Au$_2$Cs$_2$I$_3$Br$_3$ (space group Fmm2); PBE; average electron effective mass 0.22 m_e
MoSTe, Sb substitutional on Te in a sheet, 14.3% Sb substitution; PBE; distance between the outermost atomic planes 3.419 Å; doped-site bond distance d$_{avg}$, averaged over the 3 nearest neighbours 2.792 Å; ΔA$_{atom}$/A$_{atom}$ 0.947 %
TiN (space group I4/mmm), S substituting for N, under +0.75% of biaxial strain in the (001) plane, 1 in 16; r2SCAN; average DOS within approximately ±0.4 eV of the Fermi level 0.404 states/eV per atom
reidite (zirconium orthosilicate) (space group I4$_1$/a), (001) surface plane, slab thickness = 10.6 Å; HSE06; ionization potential (IP) 8.5 eV
BeCdSeTe (space group P3m1); r2SCAN+rVV10; computed band gap 1.7 eV
ZrHf$_3$Se$_8$ (space group C2/m), 2D sheet, 2-layer-thick film; PET-OMAD-S+D3(BJ) (machine-learned potential); energy of cleavage 0.8 J/m²
GeSi$_3$O$_8$ (space group Cmmm), neutral missing O atom (site 1 of 3), 24-site supercell; LDA; computed largest energy gap near the Fermi level 2.980 eV; computed energy gap between occupied and unoccupied states 2.980 eV
SnTiSe$_4$ (space group P$\bar{3}$m1); LDA; incompressibility 41 GPa